Relaxed structures from a DFT study of a free-standing 1.17 nm diameter [100] nanowire of AuAl2 (Fm-3m); 36 atoms per repeat

They can include metastable forms, forms that only their symmetry keeps from distorting, and reference structures, such as a clean host or a free molecule. Many lattices were held, and may come from another functional.

A wire (24 Al and 12 Au atoms), relaxed in PBEsol:
36
Lattice="6.0043 0 0 0 23 0 0 -11.5 19.9186" pbc="T F F"
Al 1.653 3.853 5.44
Au 0.015 5.754 5.634
Al 1.629 7.72 5.561
Al 4.385 7.729 5.584
Au 0.012 9.632 5.94
Al 5.1 3.356 6.142
Al 0.897 1.933 7.563
Au 2.999 3.361 7.57
Al 1.501 5.544 7.737
Al 4.489 5.591 7.697
Au 2.984 7.617 7.829
Al 4.35 9.933 7.809
Al 1.661 9.952 7.823
Al 4.345 1.231 8.061
Al 1.509 3.488 9.799
Al 4.497 3.529 9.752
Au 6.001 5.636 9.845
Al 1.457 7.76 9.843
Al 4.537 7.764 9.845
Au 6.002 9.865 9.787
Au 5.983 1.425 9.961
Au 3.014 3.62 11.824
Al 1.59 9.905 11.799
Al 4.408 9.901 11.804
Al 1.614 1.374 11.936
Al 4.369 1.35 11.927
Au 2.999 7.689 11.898
Al 1.461 5.635 11.973
Al 4.542 5.633 11.969
Au 6.002 9.527 13.738
Au 5.986 1.729 13.84
Al 1.649 3.598 14.141
Au 6.001 5.575 14.074
Al 1.591 7.592 14.112
Al 4.409 7.587 14.115
Al 4.338 3.612 14.16

A wire (24 Al and 12 Au atoms), relaxed in PBEsol:
36
Lattice="6.0043 0 0 0 23 0 0 -11.5 19.9186" pbc="T F F"
Au 0 5.748 5.612
Al 1.621 7.732 5.566
Al 4.383 7.732 5.566
Al 1.351 3.585 5.709
Al 4.653 3.585 5.709
Au 0 9.647 5.922
Au 3.002 3.448 7.657
Al 1.49 5.616 7.72
Al 4.514 5.616 7.72
Al 1.351 1.5 7.794
Al 4.653 1.5 7.794
Au 3.002 7.642 7.819
Al 1.646 9.951 7.81
Al 4.358 9.951 7.81
Al 1.49 3.511 9.825
Al 4.514 3.511 9.825
Au 0 5.635 9.844
Al 1.457 7.774 9.837
Al 4.548 7.774 9.837
Au 0 9.879 9.79
Au 0 1.403 9.958
Al 1.609 9.914 11.795
Al 4.396 9.914 11.795
Al 1.621 1.357 11.941
Al 4.383 1.357 11.941
Au 3.002 3.61 11.852
Au 3.002 7.678 11.887
Al 1.456 5.628 11.983
Al 4.548 5.628 11.983
Au 0 9.509 13.719
Au 0 1.713 13.856
Au 0 5.581 14.089
Al 1.609 7.586 14.123
Al 4.395 7.586 14.123
Al 1.646 3.601 14.161
Al 4.358 3.601 14.161

A wire (24 Al and 12 Au atoms), relaxed in r2SCAN:
36
Lattice="6.0043 0 0 0 23 0 0 -11.5 19.9186" pbc="T F F"
Al 1.618 3.813 5.457
Au 0.016 5.739 5.63
Al 1.625 7.712 5.565
Al 4.387 7.717 5.588
Au 0.01 9.634 5.937
Al 5.087 3.328 6.106
Al 0.911 1.897 7.537
Au 2.999 3.352 7.56
Al 1.511 5.548 7.721
Al 4.488 5.585 7.679
Au 2.985 7.616 7.835
Al 4.348 9.939 7.815
Al 1.66 9.954 7.829
Al 4.38 1.248 8.021
Al 1.51 3.47 9.794
Al 4.487 3.512 9.756
Au 6.001 5.633 9.841
Au 6.003 9.87 9.796
Au 5.982 1.421 9.947
Al 1.458 7.781 9.852
Al 4.535 7.782 9.85
Au 3.013 3.625 11.825
Al 1.597 9.921 11.811
Al 4.403 9.918 11.812
Al 1.612 1.378 11.925
Al 4.373 1.356 11.92
Au 2.999 7.693 11.902
Al 1.463 5.64 11.99
Al 4.541 5.642 11.99
Au 5.989 1.726 13.841
Au 6.002 9.543 13.755
Al 1.651 3.604 14.147
Au 6 5.585 14.079
Al 1.596 7.599 14.128
Al 4.401 7.599 14.131
Al 4.339 3.618 14.162
